Simulation summary

Compound & System & Functional & Remark & E$_{coads}$ (both molecules before reaction, negative when bound) [eV] & Reaction energy ΔE$_{r}$ (free reactants → free products) [eV] & Reaction energy from separated reactants to separated products at the most favorable site found [eV] & Energy change on forming the adsorbed products from the separated reactants [eV] \\
\hline
α-cristobalite SiO$_{2}$(101) with 4.9 Si-CH$_{3}$ per 100 Å² & etch step (*O)3Si(CH3) + HF(g) + HF(g) → (*O)2SiF(CH3) + *OH + HF(g) (HF breaking the Si-O back bond, with a second HF as the proton's relay), in-plane cell area of 1.63 nm² & HSE06-D3(BJ)//r²SCAN+rVV10 & not checked against measurements & -0.86 & 0.62 & -0.35 & 0.45 \\